Simulation summary

HSE06 gives Pb2CGe in I-42d a calculated energy band gap of 0.00 eV.
HSEsol predicts that Zr2VRe in R-3m has a calculated energy band gap of 0.00 eV.
HSE06 gives Sr2AgAs in R-3m a calculated energy band gap of 1.02 eV.
DD-RSH-CAM predicts that KZnP in P63/mmc (on the lattice of RbZnP) has a calculated energy band gap of 1.41 eV.
HSE06 gives YNiRh in P-6m2 (lattice parameters set to YNiCu values) a calculated energy band gap of 0.00 eV.
PBEsol predicts that Zn2STe in P3m1 has a calculated energy band gap of 0.36 eV. Experimentally, ZnS0.5Te0.5 (alloy) has a band gap of 2.36 eV.
HSE06 predicts that K2FBr in R-3m has a calculated energy band gap of 5.31 eV.
r2SCANh predicts that K2HSBr in P21/m has a calculated energy band gap of 4.67 eV.
HSE12s predicts that HfZr2N3 in P-6m2 has a calculated energy band gap of 0.00 eV.
HSE06 predicts that Al5NAs4 in R3m has a calculated energy band gap of 0.53 eV.
PBEsol+D3(BJ) gives CaCdCu4O6 in Pmm2 (+3% biaxial strain in (100), no Poisson relaxation) a calculated energy band gap of 0.00 eV.
HSE06 predicts that YHf2B6 in P6/mmm has a calculated energy band gap of 0.00 eV.
HSE06 gives Fr2MoCuI6 in Fm-3m (remark: not the ground state) a calculated energy band gap of 1.43 eV.
HSE06 gives Ga2Se3 in I41md (-1.2% equibiaxial strain in (001)) a calculated energy band gap of 2.78 eV. Measurements on unstrained Ga2Se3 (β, Cc) find a band gap of 1.96 eV (300 K, indirect, electroabsorption).
TM predicts that InGa2N3 in Imm2 (pressure: 7.5 GPa) has a calculated energy band gap of 0.83 eV.
HISS gives Ga3AlPN3 in Pm (-0.8% uniaxial strain along [100]) a calculated energy band gap of 1.43 eV.
B3PW91 predicts that Na2ScInBr6 in R3 has a calculated energy band gap of 3.70 eV.
HSEsol predicts that BAl3N2As2 in Cm has a calculated energy band gap of 0.53 eV.
HSE06 predicts that ordered In0.75Al0.25P0.75As0.25 in Cm has a calculated energy band gap of 1.53 eV.
PBEsol+DMFT gives RuIr3 in Pm-3m a calculated energy band gap of 0.00 eV.
PBEsol+SOC gives AgIr2Cu in P4/mmm (lattice parameters set to RuIr2Cu values) a calculated energy band gap of 0.00 eV.
revPBE0 gives Ti2Sn3S7Se3 in P3m1 (ε = +1.5% along [11-20], all other strain components zero) (remark: doubtful: the cells may differ in a second way, such as a distortion that only some of them made, so their differences needn't come from the stated change) a calculated energy band gap of 1.66 eV.
HSE06 predicts that chalcopyrite CdGeP2 in I-42d has a calculated energy band gap of 1.72 eV. In the lab, it shows a band gap of 1.8 eV (0 K).
HSE06 predicts that Sc2AlN3 in I4/mmm (-1% biaxial strain in the (001) plane) has a calculated energy band gap of 1.30 eV.